Calculated properties

## BiLi3 (0001) (P63/mmc), 12.7 Å film
PBE+D3(BJ) results
surface energy γ: 0.57 J/m²

## ZnMnTe2, slab cut parallel to the (10-10) plane, about 11 Å thick, with S for the outermost Te
GGA-PBE results
remark: doubtful
max. atomic spin moment m_s: 4.066 μ_B

## FeMnGe2 (100) (P21), 13.9 Å film
GGA-PBEsol results
electronic density of states near the Fermi level (within about 0.2 eV): 0.725 states/eV per atom
spin polarization near E_F: -41.93 %
max. atomic spin moment m_s: 2.869 μ_B

## La3TeS2 (I4/mmm)
PET-OMAD-S (machine-learned potential) results
E_f: -1.77 eV/atom

## In2Ni (I4/mcm), substitutional Au on the Ni site (AuNi), 1 in 8
TPSS results
electronic density of states near the Fermi level (within about 0.4 eV): 0.473 states/eV per atom

## In (001) (Im-3m), 11.2 Å film
GGA-PBEsol results
remark: doubtful
electronic density of states near the Fermi level (within about 0.2 eV): 0.495 states/eV per atom

## Co4Fe4V3MnSi4 (P-43m)
GGA-PBE results
volume per atom: 11.2 Å³/atom

## RuIr (P-6m2)
GGA-PBE results
E_f: -0.03 eV/atom

## Ag2CuSb (Pmn21), (010) surface, 10.3 Å film
r²SCAN results
calculated band gap: 0.00 eV

## HgTe, (110) film, about 14 Å thick, with Se for the outermost Te
HSE06@PBE results
calculated band gap: 0.50 eV

## Nb3Sb (Pm-3n), As substituting for Sb, 1 in 8
r²SCAN results
cell parameter a: 5.263 Å
doped-site bond distance d_avg, averaged over the 12 nearest neighbours: 2.897 Å
atomic volume change ΔΩ/Ω_0: -1.017 %

## Pd2SrAs2 (I4/mmm), substitutional Sn on the As site (SnAs), 1 in 10
PET-OMAD-S (machine-learned potential) results
substitution energy E_sub: 0.11 eV

## ordered Mg0.75Zn0.25O (P4/mmm)
SevenNet-l3i5 (machine-learned potential) results
E_f: -2.35 eV/atom

## Al2InN3 (Cm), neutral N vacancy (VN) (site 3 of 6), 36-atom cell, from the pure elements
PET-OMat-S+D3(BJ) (machine-learned potential) results
ΔE_f: 3.67 eV

## ordered InP0.5Sb0.5 (11-20) (R3m), 4.4 Å film
GGA-PBEsol results
electron affinity: 3.65 eV

## ordered Cd0.5Hg0.5Te (11-20) (P3m1), 4.6 Å film
GGA-PBEsol results
mean nearest-neighbour (NN) spacing: 2.732 Å
extent of the slab's atomic coordinates along the surface normal: 2.797 Å
separation of the closest pair of atoms: 2.727 Å

## ordered Ta0.75Nb0.25S2 (P-3m1), 2D form, 1 layer
rVV10 results
calculated band gap: 0.00 eV

## w-BN (10-10), 6.6 Å film
HSE06@PBE results
electron affinity: 1.06 eV
experimental value: BN (cubic, F-43m): electron affinity = -0.3 eV

## Li8SeS3O16 (P1)
SevenNet-0 (machine-learned potential) results
volume per atom: 12.7 Å³/atom

## PtCrTe2 (P-3m1)
WC results
net magnetization: 0.82 μ_B/atom

## WTa2Si6 (C222)
GGA-PBEsol results
volume per atom: 14.0 Å³/atom

## TiSc3N4 (Pm-3m)
SevenNet-0 (machine-learned potential) results
bulk modulus: 207 GPa

## NiCo3H4 (Pm-3m)
LDA (VWN) results
net magnetization: 0.42 μ_B/atom

## Fe4ZrBaP4 (010) (C2/m), 3.8 Å film
GGA-PBEsol results
remark: doubtful: it includes the strain energy of another functional's geometry
surface energy γ: 1.81 J/m²

## ordered BaI0.25Cl1.75 (Pm), neutral H interstitial (H(i)), 24-atom cell
PBE+D3 results
remark: doubtful: differences from other cells or methods may come from unequal k-meshes, smearings or other settings
max. atomic spin moment m_s: 0.304 μ_B

## NiCo2Si6 (Immm)
GGA-PBE results
E_f: -0.46 eV/atom

## NbTa2C3 (001) (Immm), 4.8 Å film
RPBE results
work function φ: 3.78 eV

## Al2CuAg2 (Immm), neutral Cu on the Al site (CuAl), 35-atom cell, from the pure elements
PET-OMat-S (machine-learned potential) results
ΔE_f: 0.12 eV

## CsCl-type AgSc, neutral Sc vacancy (VSc), 32-atom cell
r²SCAN results
electronic density of states near the Fermi level (within about 0.4 eV): 0.810 states/eV per atom

## ordered Ge0.125Si0.875 (R3), substitutional Sb on the Ge site (SbGe), 1 in 4
LDA results
remark: doubtful: it includes the strain energy of another functional's geometry
substitution energy E_sub: 0.52 eV

## ordered Sn0.5Si0.5O2 (010) (Cmmm), 9.8 Å film
PET-MAD-S 1.6 (machine-learned potential) results
surface energy γ: 1.47 J/m²

## NbYO4 (001) (P2/c), 5.3 Å film
GGA-PBE results
electron affinity: 3.17 eV